DFT results

compound & system & theory & shortest bond from adsorbate O to surface Ir [Å] \\
\hline
O adatom on acetylacetonate-covered Ir(111) (1.9 ligands nm⁻²) & 1.61 nm² cell, acac: acetylacetonate & rev-vdW-DF2 & 2.06 \\